Calculated properties

| formula | case | method | remark | stable charge state at the VBM of Al0.25Ga0.75N [e] | charge state with the lowest formation energy for E_F at the CBM of Al0.25Ga0.75N [e] |
|---|---|---|---|---|---|
| interstitial H near the interface of SiO2 on the polar faces of Al0.25Ga0.75N | 4.8 Å into the Al0.25Ga0.75N from interface 2, the N face, (000-1), of Al0.25Ga0.75N against SiO2, bonded to 1 N at charge +1, bonded to 3 Al at charge -1 | HISS | one site in one model; shallow levels aren't counted | 1 | -1 |
| •N≡Ga2Al dangling bond with an added F, near the interface of Si3N4 on polar-face Al0.25Ga0.75N | 1.0 Å into the Al0.25Ga0.75N from interface 2, the N face, (000-1), of Al0.25Ga0.75N against Si3N4 | r²SCAN | one site in one model; shallow levels aren't counted; a lower structure may be missing; the passivant doesn't stay bonded at the defect; the defect moves or rebonds away from this site; its depth differs with its charge | -1 | -2 |